crystal; symmetry; system; theory; volume [Å³/atom]
Ni2Cu3; C2/m; -2.4% biaxial strain in the (001) plane; PET-OMat-S (machine-learned potential); 11.0
PtMoTe4; P-3m1; -; rev-vdW-DF2; 25.6